First-principles data

Ca$_{2}$Mg$_{4}$Zn (space group R$\bar{3}$m, rhombohedral) was studied in PBEsol+D3(BJ) (remark: doubtful: it includes the strain energy of another functional's geometry), where its formation energy equals -0.04 eV/atom.

Within r²SCAN, TaRuO4 (space group I41md) is found to have a formation energy of -2.22 eV/atom.